DFT results

Within PET-MAD-S 1.6 (machine-learned potential), tetragonal Ca1 Ge1 Nb1 in I4/mmm, tetragonal is found to have a volume per atom of 22.0 Å³ per atom.
Within PET-OMat-S (machine-learned potential), TaNb6Ru7 in C2/m is found to have a volume per atom of 16.1 Å³ per atom.